Computed values

According to HSE06 on r²SCAN geometries, Si (Fd-3m) substitutionally doped with 1.5×10²¹ cm⁻³ Se (3.12 at.%) (periodic neutral impurities, r2SCAN lattice of the undoped host, spin-orbit coupling neglected) (remark: not checked against measurements; a negative gap means that bands overlap; its carriers are neither clearly free nor bound) has a calculated gap between the doped cell's filled and empty bands (at the sampled k-points) of -0.041 eV.

According to HSE06 on r²SCAN geometries, 4H-SiC (P63mc) with a substitutional O concentration of 3.0×10²¹/cm³ (6.25% of Si lattice sites) (periodic supercell, dopant charge state q = 0, k site next to 4 C, undoped r2SCAN cell parameters, site point group C_s, SOC not included) (remark: not checked against measurements; the structure may be peculiar to so small a cell; another form is close in energy, and other methods may prefer it) has a calculated gap between the doped cell's filled and empty bands (at the sampled k-points) of 2.781 eV.